[PBEsol ΔSCF on r2SCAN+rVV10 geometries] hydroxylated MgO(111) surface with 13.1 bridging OH groups per nm² (remark: its calibration, in a metal, may not carry over): bulk-like Mg 2p3/2 binding energy at about 3 Å depth (vacuum-level reference, calibrated using one measured line) = 51.35 eV